First-principles data

compound  case  theory  remark  result
the aqueous cleavage of the Al-O bond of [Al(OH)3-OSi(OH)3]⁻ (a cluster model of a silicate of Al) by H2O2 (keeping its O-O bond)  3 further explicit waters, etchant at 1 mol/L, a path on which the metal first binds the new group  ωB97M-V/C-PCM//B3LYP-D4  this method missed its lab check; the change with temperature is unreliable; the metal has fewer neighbors than in many solids, so may react far more easily than its film; the metal may hold too few waters; ωB97M-V's barriers on metals are below measured ones; forms with a further bridge, which can be much lower, were left out  log10 of the Eyring rate per bond in s⁻¹ (80 °C, 1 mol/L of etchant) 1.7
Si–O bond cleavage in SiF3-OSiH3 (a cluster model of SiO2) by F⁻ in aqueous solution  6 additional explicit water molecules, 1 M etchant, associative mechanism  ωB97M-V/C-PCM//B3LYP-D4  this method missed its lab check; the change with temperature is unreliable  log10 of the Eyring rate per bond in s⁻¹ (80 °C, 1 mol/L of etchant) 7.4
aqueous reaction of the OH⁻ ion with ZrF3-NH2 (a model cluster for the oxidised surface of zirconium nitride) that breaks the Zr–N bond  hydrolysis in 1 M etchant with 3 extra explicit solvent waters  PBE0-D3(BJ)/SMD//B3LYP-D4  this method missed its lab check; the change with temperature is unreliable; the metal has fewer neighbors than in many solids, so may react far more easily than its film; the metal may hold too few waters; ωB97M-V's barriers on metals are below measured ones  log10 of the Eyring rate per bond in s⁻¹ (80 °C, 1 mol/L of etchant) 6.2
the aqueous cleavage of the Si-Si bond of Si(SiH3)F2-SiH3 (a cluster model of silicon) by water  6 further explicit waters, in pure water, associative path  LC-ωPBE-D3(BJ)/SMD//B3LYP-D4  this method missed its lab check; the change with temperature is unreliable  log10 of the Eyring rate per bond in s⁻¹ (80 °C, in pure water) 0.1; log10 of the Eyring rate per bond in s⁻¹ (160 °C, in pure water) 0.7